Simulation summary

## orthorhombic GeTi3O8 (Immm, No. 71)
r²SCAN+rVV10 results
electron effective mass: 0.93 m_e

## SrCaZr2O6 (Fm-3m)
SCAN results
electron effective mass: 0.52 m_e